First-principles data

[r²SCAN] Ir2Zn3Sn2 (No. 194): real part ε1 of the complex permittivity for 633 nm light = -0.74, ε2 at 633 nm = 9.5
[r²SCAN] Sr3Pt2O6 (No. 15): ΔHf = -2.05 eV per atom
[r²SCAN] LaB2C (No. 55): free-carrier plasma energy without interband screening = 2.80 eV, lowest of the three principal unscreened plasma energies = 2.56 eV, lowest plasmon frequency = 15.72 eV, solar absorptance of an opaque sample = 54 %, light transmittance τv of a 10 nm layer = 39 %, spectral extent of optical hyperbolicity = 0.00 eV
[r²SCAN] CaCuScTe2Se (No. 63): main component Vzz of the EFG tensor at Ca = -0.67 ×10²¹ V/m², electric field gradient asymmetry η at the calcium nucleus = 0.54, size of the Ca NMR quadrupolar coupling CQ = 0.661 MHz, highest zero-field quadrupole resonance frequency of the Ca nuclei = 0.137 MHz, main component Vzz of the EFG tensor at Cu = -0.42 ×10²¹ V/m², electric field gradient asymmetry η at the copper nucleus = 0.27
[r2SCAN+rVV10] K3CaCe2S6 (No. 12): calcium 3d density of states at the Fermi energy per eV per calcium atom = 0.007, cerium 5d density of states at the Fermi energy per eV per cerium atom = 0.005, cerium 4f density of states at the Fermi energy per eV per cerium atom = 5.33, sulfur 3p density of states at the Fermi energy per eV per sulfur atom = 0.004
[r²SCAN] Ba2Pd3Al9 (C2/c): average volume of barium atoms by Bader partitioning = 23.9 Å3, average volume of palladium atoms by Bader partitioning = 29.3 Å3, average volume of aluminum atoms by Bader partitioning = 14.6 Å3
[r2SCAN+U] NpAm6O12 (R-3): Np 6d electron count per atom (filled states) = 1.5, occupied Np 6d band centre relative to EF = -5.05 eV, Np 5f electron count per atom (filled states) = 3.6, occupied Np 5f band centre relative to EF = -2.41 eV, Am 6d electron count per atom (filled states) = 1.2, occupied Am 6d band centre relative to EF = -4.56 eV
[r²SCAN] Mo3Al4Si2 (No. 5): DOS at EF = 0.49 per eV per atom
[r²SCAN] SrZn3In (No. 107): Zn 3d electron count per atom (filled states) = 10, occupied Zn 3d band centre relative to EF = -7.37 eV, In 5s electron count per atom (filled states) = 1.6, occupied In 5s band centre relative to EF = -5.57 eV, In 5p electron count per atom (filled states) = 3.4, occupied In 5p band centre relative to EF = -2.13 eV
[r²SCAN] LaNi2SnAs (No. 129): N(EF) with SOC = 0.70 per eV per atom
[r²SCAN] BaPd6Ge4 (No. 187): Bader partial charge averaged over Ba sites = 1.24 e, Bader partial charge averaged over Pd sites = -0.33 e, Bader partial charge averaged over Ge sites = 0.19 e
[r²SCAN] Pr2Fe2O3S2 (No. 139) (remark: 4f levels left out): calculated minimum direct band gap = 0.61 eV
[r2SCAN+SOC] LaCr2Si2C (No. 123): anisotropy constant K = 1.29 MJ/m³, MCA energy = 0.36 meV per magnetic atom
[r²SCAN] KEuW2O8 (No. 15): main component Vzz of the EFG tensor at K = 0.63 ×10²¹ V/m², electric field gradient asymmetry η at the potassium nucleus = 0.60, size of the K NMR quadrupolar coupling CQ = 0.916 MHz, highest zero-field quadrupole resonance frequency of the K nuclei = 0.484 MHz, main component Vzz of the EFG tensor at W = 31.4 ×10²¹ V/m², electric field gradient asymmetry η at the tungsten nucleus = 0.76
[r²SCAN] V4Mn5Si (No. 123): shear modulus of elasticity = 88.2 GPa, modulus of elasticity = 205 GPa, Poisson ratio (ν) = 0.16, theoretical density = 6.43 g/cc, bulk modulus (K) = 99.8 GPa, universal anisotropy index A^U = 0.23
[r²SCAN] zinc pyroarsenate (Zn2As2O7) (No. 15): rate of change of the band gap with pressure = 21.6 meV/GPa, calculated band-gap deformation potential dE_g/d ln V = -1.20 eV, calculated rate of change of the minimum vertical gap with the natural logarithm of volume = -1.20 eV, bulk modulus (K) = 55.3 GPa
[r²SCAN] AgCu2PS4 (No. 31): electron effective mass along the a axis = 0.27 m_e, electron effective mass me* along the c direction = 0.29 m_e, conduction-band effective mass along b = 0.31 m_e
[r²SCAN] Ni2PdPt6 (No. 12): ΔHf = -0.10 eV per atom
[r2SCAN+rVV10] K5AgBr6 (No. 12): Bader partial charge averaged over K sites = 0.83 e, Bader partial charge averaged over Ag sites = 0.55 e, Bader partial charge averaged over Br sites = -0.78 e
[r²SCAN] Ti6MoFe5 (No. 65): magnetization = 0.19 T, DOS spin polarization at EF = -36 %
[r2SCAN+rVV10] Na2InSnCl5 (Cmc21): calculated minimum direct band gap = 2.61 eV, calculated band gap in the presence of spin-orbit coupling = 2.59 eV
[HSE06] Ce3Nd4SmN8 (No. 166) (remark: 4f moments left out): max. abs. magnetic moment per Ce atom (within atomic spheres) = 0.84 μ_B
[r2SCAN shifted to the HSE06 gap] ZnCr2O7 (P21): refractive index n (λ → ∞) = 1.99, ε_inf = 3.96, index of refraction at 589 nm = 2.08, birefringence in the long-wavelength limit = 0.053, birefringence at 589 nm = 0.046, reciprocal dispersive power = 14
[r²SCAN] Sc6NiSb2 (P-62m): closest Sc–Ni contact distance = 2.65 Å, closest Sc–Sb contact distance = 3.01 Å